Simulation summary

compound, space group, method, net spin moment [Bohr magnetons per atom]
Co3PtSiS2, No. 166, GGA-PBEsol, 0.36